{"compound": "Pb2SeS", "space_group": "P4/mmm", "method": "DFT (PBEsol)", "density [g/cm³]": 8.048, "mean distance to the nearest neighbour [Å]": 3.004, "mean distance from S to its 6 nearest neighbours [Å]": 3.004, "mean distance from Se to its 6 nearest neighbours [Å]": 3.004}
{"compound": "KNaTa2O6 (potassium sodium tantalum oxide)", "space_group": "Pmm2", "method": "DFT (PBEsol)", "density [g/cm³]": 6.915, "mean distance to the nearest neighbour [Å]": 2.139, "mean distance from Na to its 4 nearest neighbours [Å]": 2.773}
{"compound": "CsMgBr3 (caesium magnesium bromide)", "space_group": "R-3m", "method": "DFT (r2SCAN)", "density [g/cm³]": 4.055, "mean distance to the nearest neighbour [Å]": 2.904, "lattice constant a [Å]": 7.667, "lattice constant c [Å]": 28.74, "mean distance from Br to its 2 nearest neighbours [Å]": 2.674}
{"compound": "SrPb2Al3Ge3H3", "space_group": "R3", "method": "DFT (r2SCAN)", "density [g/cm³]": 5.662, "mean distance to the nearest neighbour [Å]": 2.110, "lattice constant a [Å]": 7.282, "lattice constant c [Å]": 15.40, "mean distance from Sr to its 3 nearest neighbours [Å]": 2.461, "mean distance from Pb to its 3 nearest neighbours [Å]": 2.601}
{"compound": "SnHfGeSiO8", "space_group": "Pmmm", "method": "DFT (PBE)", "density [g/cm³]": 6.650, "mean distance to the nearest neighbour [Å]": 1.945, "lattice constant a [Å]": 3.022, "lattice constant b [Å]": 6.563, "lattice constant c [Å]": 6.621}
{"compound": "Ta2VCo6Ni3 intermetallic", "space_group": "R3m", "method": "DFT (r2SCAN)", "remark": "doubtful", "density [g/cm³]": 11.26, "mean distance to the nearest neighbour [Å]": 2.459, "lattice constant a [Å]": 5.091, "lattice constant c [Å]": 18.57, "mean distance from V to its 12 nearest neighbours [Å]": 2.540, "mean distance from Ta to its 12 nearest neighbours [Å]": 2.562}
{"compound": "BaSr5GaBiO2", "space_group": "P4/mmm", "method": "DFT (r2SCAN)", "density [g/cm³]": 5.281, "mean distance to the nearest neighbour [Å]": 2.782, "lattice constant a [Å]": 5.154, "lattice constant c [Å]": 10.49, "mean distance from Ba to its 2 nearest neighbours [Å]": 2.754, "mean distance from Sr to its 2 nearest neighbours [Å]": 2.569}
{"compound": "AlIn", "space_group": "P4/mmm", "method": "DFT (PBEsol)", "density [g/cm³]": 5.568, "mean distance to the nearest neighbour [Å]": 3.027, "mean distance from Al to its 12 nearest neighbours [Å]": 3.107, "mean distance from In to its 12 nearest neighbours [Å]": 3.107}
{"compound": "SnSi5Ge5C", "space_group": "Cm", "method": "DFT (PBEsol)", "density [g/cm³]": 4.330, "mean distance to the nearest neighbour [Å]": 2.254, "lattice constant a [Å]": 12.71, "lattice constant b [Å]": 3.869, "lattice constant c [Å]": 10.93, "β of the conventional cell [°]": 115.2}
{"compound": "Sr2ZrTiO6 (strontium zirconium titanium oxide)", "space_group": "I4/m", "method": "DFT (r2SCAN)", "density [g/cm³]": 5.260, "mean distance to the nearest neighbour [Å]": 2.111, "lattice constant a [Å]": 5.651, "lattice constant c [Å]": 8.113, "mean distance from Ti to its 6 nearest neighbours [Å]": 1.968, "mean distance from Zr to its 6 nearest neighbours [Å]": 2.085}
{"compound": "Sn2GeC2Si7", "space_group": "Cm", "method": "DFT (PBE)", "density [g/cm³]": 3.800, "mean distance to the nearest neighbour [Å]": 2.145, "lattice constant a [Å]": 12.70, "lattice constant b [Å]": 3.743, "lattice constant c [Å]": 10.80, "β of the conventional cell [°]": 115.4}
{"compound": "In4Al4S3Se5", "space_group": "Pm", "method": "PBE+D3(BJ)", "density [g/cm³]": 4.256, "mean distance to the nearest neighbour [Å]": 2.460, "lattice constant a [Å]": 6.605, "lattice constant b [Å]": 3.808, "lattice constant c [Å]": 16.42, "β of the conventional cell [°]": 90.31}
{"compound": "B6As2PSb3", "space_group": "P31m", "method": "DFT (PBE)", "density [g/cm³]": 5.368, "mean distance to the nearest neighbour [Å]": 2.084, "lattice constant a [Å]": 6.110, "lattice constant c [Å]": 5.847, "mean distance from P to its 4 nearest neighbours [Å]": 2.024, "mean distance from As to its 4 nearest neighbours [Å]": 2.161}
{"compound": "Sn3GeTe2Se2", "space_group": "Cm", "method": "DFT (PBEsol)", "density [g/cm³]": 6.254, "mean distance to the nearest neighbour [Å]": 2.839, "lattice constant a [Å]": 8.554, "lattice constant b [Å]": 8.514, "lattice constant c [Å]": 6.139, "β of the conventional cell [°]": 90.21}
{"compound": "Ti4Ni4PtGeSi2", "space_group": "Pm", "method": "DFT (PBE)", "density [g/cm³]": 7.466, "mean distance to the nearest neighbour [Å]": 2.428, "lattice constant a [Å]": 6.280, "lattice constant b [Å]": 3.658, "lattice constant c [Å]": 7.271, "β of the conventional cell [°]": 92.64}
{"compound": "Co6PdPtSi8", "space_group": "R3", "method": "DFT (PBEsol)", "density [g/cm³]": 7.996, "mean distance to the nearest neighbour [Å]": 2.336, "lattice constant a [Å]": 6.338, "lattice constant c [Å]": 15.76, "mean distance from Pt to its 13 nearest neighbours [Å]": 2.611, "mean distance from Pd to its 13 nearest neighbours [Å]": 2.597}